Calculated properties

Compound & Symmetry & Theory & Result \\
\hline
C18H22N8O2S2 & P-1 & r2SCAN+rVV10 & volume 9.1 Å³/atom \\
C$_4$H$_6$FO$_6$Tb & C2/m & r2SCAN+rVV10 shifted to the HSE06 gap & refractive index at 589 nm (at 54° from c) 1.52; refractive index at 589 nm (at 25° from a) 1.67; refractive index at 589 nm (along b) 1.67 \\
Bi1 Ni1 O6 Ta1 & P4$_2$nm & r2SCAN+U & largest spin moment within a sphere 1.71 μB; best other order less best altermagnet -3.6 meV per magnetic atom \\
Mn(H$_2$PO$_4$)$_2$·4H$_2$O & P$\bar{1}$ & HSE & calculated least direct gap 5.49 eV \\
Cu2 In2 S6 Si1 & Cc & r²SCAN & electrons per atom (filled shells, S 3p) 4.7; band centre from the valence band top (filled shells, S 3p) -3.62 eV \\
C$_{16}$H$_{11}$FO$_4$ & P$\bar{1}$ & r2SCAN+rVV10 shifted to the HSE06 gap & refractive index at 589 nm (at 41° from b) 1.65; refractive index at 589 nm (at 20° from c) 1.95; refractive index at 589 nm (at 36° from a) 2.22 \\
C$_{15}$H$_{14}$FeO$_4$ & Cc & r2SCAN+rVV10 & mean Bader basin volume (Fe) 10.3 Å³; mean Bader basin volume (H) 6.4 Å³; mean Bader basin volume (C) 9.1 Å³; mean Bader basin volume (O) 15.9 Å³ \\
Co1 La1 Zr1 & P4/nmm & r²SCAN & nearest neighbours (La–Co) 2.56 Å; nearest neighbours (Zr–Co) 2.61 Å \\
Br2 Pt1 S6 & P$\bar{1}$ & r2SCAN+rVV10 & nearest neighbours (S–S) 2.04 Å; nearest neighbours (Pt–S) 2.27 Å; nearest neighbours (Pt–Br) 2.45 Å \\
scandium(III) carbonate (Sc$_2$(CO$_3$)$_3$) & I2$_1$3 & r²SCAN & electrons per atom (filled shells, Sc 3d) 1.1; band centre from the valence band top (filled shells, Sc 3d) -2.72 eV; electrons per atom (filled shells, C 2p) 1.4; band centre from the valence band top (filled shells, C 2p) -5.26 eV; electrons per atom (filled shells, O 2p) 4.7; band centre from the valence band top (filled shells, O 2p) -2.64 eV \\
Hg1 K1 Li1 Te2 & I$\bar{4}$m2 & r2SCAN+rVV10 shifted to the HSE06 gap & calculated onset above band gap 0.08 eV; onset of direct absorption at 10 per μm 2.30 eV; direct absorption at 589 nm 6.8 per μm; efficiency of an ideal solar cell 0.5 μm thick by direct absorption 30.4 % \\
Cs1 Hg1 K1 O2 & I4mm & r²SCAN & volume 25.3 Å³/atom \\